First-principles data

Within rev-vdW-DF2 with HSE06 band edges, La-site Pt (PtLa) in A-type lanthanum oxide (using elemental reference phases for the atomic chemical potentials) (remark: not checked against measurements) is found to have a defect formation energy with EF halfway between the VBM and CBM of 7.74 eV and a defect charge state q (EF at midgap) of -1 e.
A Fe interstitial defect (Feᵢ) in cubic ordered In₀.₂₅Al₀.₇₅P (space group P-43m) (atomically ordered alloy, each species in equilibrium with its pure elemental phase) was studied in HSE06 (remark: a lower state may be missing; a hybrid suits this metal reservoir poorly; not checked against measurements), where its defect formation energy with EF halfway between the VBM and CBM equals 1.49 eV, its defect charge state q (EF at midgap) equals 1 e, its E_f(q = +2, EF = E_VBM) equals -0.54 eV, its E_f(q = +1, EF = E_VBM) equals 0.29 eV and its E_f(q = 0, EF = E_VBM) equals 2.31 eV.
In-site Nb (NbIn) in InN (indium nitride) (using elemental reference phases for the atomic chemical potentials) was studied in rev-vdW-DF2 with HSE06 band edges (remark: an unsure finite-size correction; not checked against measurements), where its defect formation energy with EF halfway between the VBM and CBM equals -4.40 eV and its defect charge state q (EF at midgap) equals 2 e.
Within rev-vdW-DF2 with HSE06 band edges, Se-site Si (SiSe) in rock-salt lead selenide (space group Fm-3m) (using elemental reference phases for the atomic chemical potentials) (remark: not checked against measurements) is found to have a defect formation energy with EF halfway between the VBM and CBM of 2.84 eV and a defect charge state q (EF at midgap) of -2 e.
Te-site Sb (SbTe) in CdTe (cadmium telluride) (using elemental reference phases for the atomic chemical potentials) was studied in HSE06 (remark: not checked against measurements), where its defect formation energy with EF halfway between the VBM and CBM equals 1.62 eV, its defect charge state q (EF at midgap) equals -1 e, its E_f(q = 0, EF = E_VBM) equals 1.99 eV and its E_f(q = -1, EF = E_VBM) equals 2.41 eV.
Within HSE06, Al-site Ga (GaAl) in cubic ordered AlSb₀.₁₂₅As₀.₈₇₅ (space group F-43m) (ordered alloy, 16e site, 3 As + 1 Sb neighbours at a mean 2.49 Å, pure elements as reservoirs) (remark: not checked against measurements) is found to have a defect formation energy with EF halfway between the VBM and CBM of 0.28 eV, a defect charge state q (EF at midgap) of 0.00 e and an E_f(q = 0, EF = E_VBM) of 0.28 eV.
Within HSE06, Al-site Ca (CaAl) in cubic aluminum phosphide (using elemental reference phases for the atomic chemical potentials) (remark: not checked against measurements) is found to have a defect formation energy with EF halfway between the VBM and CBM of 1.33 eV, a defect charge state q (EF at midgap) of -1 e, an E_f(q = +1, EF = E_VBM) of 1.70 eV, an E_f(q = 0, EF = E_VBM) of 1.91 eV and an E_f(q = -1, EF = E_VBM) of 2.48 eV.
Within r2SCAN+rVV10 with HSE06 band edges, Zn-site Mo (MoZn) in tetragonal ordered Mg₀.₅Zn₀.₅Se (space group P-4m2) (atomically ordered alloy, each species in equilibrium with its pure elemental phase) (remark: not checked against measurements) is found to have a defect formation energy with EF halfway between the VBM and CBM of 3.03 eV and a defect charge state q (EF at midgap) of 1 e.